Calculated properties

r2SCAN+rVV10 gives a 3-atom Rh cluster on bare monoclinic ZrO2(-111) (lowest form found, unreacted with the surface) (remark: this method missed its lab check) an energy per atom relative to the bulk metal of 2.29 eV and an average energy per atom needed to remove all atoms of the cluster from the surface to vacuum as free atoms of 3.50 eV.

B3LYP-D4/C-PCM gives the third transition state of Ge-Si bond oxidation in a GeHF$_2$-SiH$_3$ cluster representing SiGe, by H$_2$O$_2$ in water (3 further explicit waters, etchant at 1 mol/L, multistep oxidation; at this point: Ge-O forms, O-O breaks and 2 H transfers) a r(Ge–Si_leaving) of 3.018 Å, an imaginary frequency (absolute value) of 359 cm⁻¹, a germanium–oxygen separation along the forming bond of 2.520 Å and an angle between the incoming and leaving groups at the reaction center of 35 degrees.

r2SCAN+rVV10//rev-vdW-DF2 gives CH$_3$C(CH$_2$)N adsorbed on the Al-terminated NiAl(100) surface (remark: the same calculation in rev-vdW-DF2 missed its lab check) a formation energy taking CH$_4$(g), NH$_3$(g) and H$_2$(g) as reference states of 1.40 eV.

r2SCAN+rVV10//rev-vdW-DF2 gives Al(C$_2$H$_5$)$_2$_ads + CuI_ads → Al(C$_2$H$_5$)$_2$I_ads + Cu_ads on mixed Al/Cu-terminated η2-CuAl(001) (b < c < a) (remark: this method puts whole depositions too far uphill) a reaction energy with each species adsorbed separately of 0.41 eV.

r2SCAN+rVV10 predicts that CF4 adsorbed on hydroxylated rutile SnO2(110), with 4.7 terminal OH and 4.7 bridging OH per nm² (coverage 0.78 per nm², intact) has a min. nonbonded d(F···H), F in adsorbate, H in surface of 2.48 Å and a largest C-F bond length change, adsorbed minus free molecule of -0.001 Å.

r²SCAN predicts that an O atom (bonded to 4 In; 2.84 Å from the defect) at interstitial H (charge -1; as a hydroxyl; nearest metals In at 2.6 Å, In at 2.6 Å, In at 2.8 Å, In at 2.9 Å and Zn at 2.9 Å) in amorphous In-Ga-Zn oxide (In:Ga:Zn = 10:1:1) (remark: such values missed their lab check; a learned potential made the glass; metals trap two of the electrons, and in HSE06 such forms are almost never as stable as charge +1; includes a lasting rearrangement of the glass) has a ¹⁷O quadrupole coupling constant (C_Q) of 2.17 MHz and a quadrupolar asymmetry parameter η$_Q$ of 0.05.

r²SCAN predicts that Bi on the La site (Bi$_{\mathrm{La}}$) in hexagonal La$_2$O$_3$ (P$\bar{3}$m1) (net spin moment: 0 μB for charge +2, 1 μB for charge +1) (remark: one charge is never the lowest (negative U); one vibration describes it poorly; from an extrapolated curve; such barriers missed their lab check, and real ones can be far lower) has an electron capture barrier from Marcus theory (initial charge state +2) of 0.56 eV.

HSE06 on r2SCAN geometries predicts that a Zn atom (bonded to 4 O; 3.82 Å from the defect) at an O vacancy (charge 0; the missing O was bonded to 1 In, 1 Ga and 1 Zn; nearest metals Zn at 1.5 Å, Ga at 1.7 Å, In at 2.5 Å, In at 3.1 Å and Ga at 3.4 Å) in amorphous indium gallium zinc oxide with an atomic ratio of In:Ga:Zn = 3:2:1 (remark: such values missed their lab check; a learned potential made the glass) has a ⁶⁷Zn quadrupole coupling constant (C_Q) of -23.9 MHz.

rev-vdW-DF2 gives the surface reaction HCOOH(ads) → COOH(ads) + H(ads) on Cp-covered Ir(111) (1.9 Cp nm⁻²) (supercell area of 1.61 nm²) (remark: the layer has a lower arrangement that the search missed) a C–H distance in the transition state, breaking bond of 1.27 Å, a ν$_{imag}$ of the transition state (magnitude, slab frozen) of 199 cm⁻¹, a total net Bader charge of the adsorbed species in the TS geometry of -0.10 e and a change in forward activation energy on including zero-point energy of -0.08 eV.

r2SCAN+rVV10 predicts that atomic N on AlN(0001) with OH on 75% and H$_2$O on 25% of the top Al atoms (adsorbate density 1.00 nm^-2) (remark: the slab has an unscreened polarization field; the surface is metastable, as it has a lower form; at best metastable, as a reacted form is lower in r2SCAN+rVV10) has a surface deformation energy of 0.00 eV, an interaction energy of the deformed adsorbate and surface of -0.08 eV, a nonlocal dispersion contribution to the adsorption energy of -0.05 eV and a ΔZPE of adsorption of 0.01 eV.

binary-encounter-Bethe (BEB) theory on Hartree-Fock orbitals with an ωB97M-V threshold predicts that gaseous BCl2(iPr-amd) (name: dichloro(N,N'-diisopropylacetamidinato)borane) (remark: not checked against measurements) has an electron-impact ionization rate constant (Maxwellian EEDF, T$_e$ = 2 eV) of 6.3e-16 m³/s, an electron-impact ionization rate constant (Maxwellian EEDF, T$_e$ = 3 eV) of 5.2e-15 m³/s, an electron-impact ionization rate constant (Maxwellian EEDF, T$_e$ = 5 eV) of 3.6e-14 m³/s and an electron-impact ionization rate constant (Maxwellian EEDF, T$_e$ = 10 eV) of 2e-13 m³/s.

HSE06 on r2SCAN geometries gives an O atom (bonded to 1 In, 1 Ga and 2 Zn; 3.84 Å from the defect) at interstitial H (charge +1; as a hydroxyl; nearest metals In at 2.5 Å, In at 2.7 Å, In at 2.8 Å, Zn at 2.9 Å and Zn at 3.1 Å) in amorphous In-Ga-Zn oxide (In:Ga:Zn = 2:1:3) (remark: such values missed their lab check; a learned potential made the glass; the sign means little, as η is near 1) a ¹⁷O quadrupole coupling constant (C_Q) of -2.82 MHz.

r²SCAN predicts that zirconium-doped c-SrTiO$_3$ (Pm-3m) (Zr on 6.25% of Ti sites, 1.0×10²¹ Zr atoms per cm³) (periodically repeated neutral dopants, lattice constants fixed at the undoped r2SCAN values, no SOC) (remark: not checked against measurements; forms that distort the whole host were lower) has a conduction-band velocity normalised to the undoped value, after correction for supercell folding, at the energy to which one electron per dopant would fill the band of 1, a spectral weight retained by the unfolded CB at the energy that one electron per dopant would fill it to of 81 %, a zirconium admixture in the conduction band at the level reached if each dopant gave one electron of 1.5 % and a replaced-atom character of the undoped conduction band at the energy corresponding to a filling of one electron per dopant of 6.1 %.

G0W0@ωB97X-D3(BJ)//ωB97X-D3(BJ) gives gaseous TaCl5(PMe3) (name: pentachloro(trimethylphosphine)tantalum) (remark: not checked against measurements) a vertical ionization energy from occupied level 19 (counted from the HOMO, degenerate levels as one) of 25.2 eV.

r²SCAN gives an O atom (neighbours In at 2.11 Å (which has 5 O), In at 2.19 Å (6 O), In at 2.31 Å (6 O), In at 2.34 Å (6 O), In at 2.62 Å (6 O); 2.44 Å from the defect) at an O vacancy (charge +2; the missing O was bonded to 3 In; nearest metals In at 2.2 Å, In at 2.3 Å, In at 2.4 Å, In at 3.1 Å and In at 3.2 Å) in a-In$_2$O$_3$ (remark: not checked against measurements; a learned potential made the glass; without the cell's charged background, about 0.2 eV higher per unit of positive charge; with the core hole its sign may differ) an initial-state O 1s binding energy relative to the average for oxygen in the defect-free film of 0.43 eV and an initial-state O 1s core-level binding energy shift relative to the same atom in the defect-free structure of 0.51 eV.

rev-vdW-DF2 gives a vacancy of Mo beside O on Se's site in free-standing monolayer 2H-MoSe2 (remark: a lower bound, as the guest's own compounds aren't counted; not checked against measurements) a defect formation energy in the neutral charge state, Mo-rich limit, O$_2$ gas as the O reservoir of 2.88 eV and a defect formation energy in the neutral charge state, Se-rich limit, O$_2$ gas as the O reservoir of 1.96 eV.

TASK on r2SCAN geometries predicts that crystalline GaSb (F-43m) containing 6.25 Se_Sb impurities per hundred Sb sites (1.1×10²¹ cm⁻³) (neutral dopant repeated periodically, cell clamped at the dopant-free r2SCAN+rVV10 lattice, SO coupling ignored) (remark: not checked against measurements) has a Fermi level position above the conduction band edge of the undoped host in the rigid-band approximation (RBA) at the same electron count of 0.700 eV and a Fermi-level density of states N(E$_F$) for the same number of electrons in rigid host bands of 5.5e+21 per eV per cm³.

r2SCAN+rVV10 predicts that a loss peak (mostly the O-H stretch of hydrogen-bonded OH bonded to Si) in the infrared difference spectrum (after less before, reacting groups only, field normal to the surface, 20 cm-1 line width) of the step O-MoCl4* + H2O → O-MoCl3(OH)* + HCl (earlier: MoCl5 binds at O-H and loses Cl as HCl) on SiO$_2$(101) (α-cristobalite, 4.9 single silanols/nm²) (1.6 nm² surface cell) (remark: such values missed their lab check in r2SCAN+rVV10; the product may have lower forms) has a harmonic wavenumber of 3633 cm⁻¹.

r²SCAN gives substitutional Na on the Zn site at a perfect screw dislocation in ZnSe (F$\bar{4}$3m) (b = 1/2⟨110⟩, line direction ⟨110⟩, lowest-energy core structure found, one defect per 16.0 Å of line) a d$_{min}$(Na–X) in bulk, X = any neighboring atom, charge state -1 of 2.67 Å and a Löwdin partial charge of Na in the bulk for the -1 charge state of 0.62 e.

DLPNO-CCSD(T)/CBS//B3LYP-D4 plus ωB97M-V/SMD solvation gives Si-O bond rupture in Si(OH)$_3$-OH induced by OH⁻ in aqueous solution (microsolvated by 4 extra waters, 1 mol/L etchant, associative route) (remark: this method missed its lab check; the change with temperature is unreliable) a lg(k/s⁻¹) per bond from Eyring theory at 80 °C and c(etchant) = 1 mol/L of 5.0.

rev-vdW-DF2 predicts that an ordered monolayer of the thiol C11H24OS (R-SH → RS* + H*, R = 11-hydroxyundecyl, H* on a surface anion) on pristine (110) surface of rutile TiO$_2$ (surface density 5.23 molecules per nm², 2 in each cell) (remark: this kind of calculation missed its lab check; sensitive to the slab's thickness; such changes were mostly too negative; not every molecule is bonded to the surface; protons moved, so the layer isn't quite the equation's product) has a change in work function after coating, taken as the vacuum-level step with band bending neglected of 0.88 eV.

r2SCAN + T-matrix and Boltzmann transport predicts that the Co interstitial (Co$_{\mathrm{i}}$) in zinc-blende BAs (q = +1, S = 2/2, without phonon–carrier scattering, n$_{def}$ = 1×10²⁰ cm⁻³) (remark: this method missed its lab check on dopants that give free carriers; leaves out scattering by the defect's spin or reorientation) has a loss of lattice thermal conductivity (LTC) at room temperature of 90 % and an extra thermal resistivity at room temperature of 5.9 m K/kW.

HSE06 predicts that a Hf–H defect pair (Hf$_{\mathrm{Al}}$–H$_{\mathrm{i}}$) in θ-Al$_2$O$_3$ (C2/m) (charge -1, spin 1/2, on the Al site with 6 O at a mean 1.93 Å, about Cs symmetry, nucleus: O with 3 Al at 1.86 to 1.94 Å and 1 Hf at 2.10 Å, 2.1 Å from the atom with the most spin) has a principal component of A(¹⁷O) with the smallest absolute value of -43.3 MHz, an intermediate-magnitude principal value of the ¹⁷O hyperfine tensor of -43.8 MHz, a ¹⁷O A-tensor eigenvalue of largest magnitude of -78.3 MHz and a core contribution to the ¹⁷O Fermi contact term of 6.60 MHz.

r²SCAN predicts that Al on Si's site next to a vacancy of Si in diamond cubic Si (Fd-3m) (in its lowest form at each charge) (remark: the spin is unsure) has an algebraically smallest eigenvalue of P$_{ij}$, the elastic dipole tensor, in the -1 charge state with E$_F$ at the valence-band edge (positive if the crystal expands) of -23.9 eV, an intermediate principal component of the defect elastic dipole in charge state -1, Fermi energy at the valence-band maximum, positive for a defect that expands the host of -6.8 eV and an elastic dipole tensor, max. principal value (q = -1, E$_F$ at VBM, > 0 for expansion) of -6.8 eV.